Calculated properties

When TeSe₂ (space group C2/m) (under uniaxial strain of +1% in the [001] direction) is calculated with r2SCAN+D3(BJ), the calculated band gap is 0.38 eV.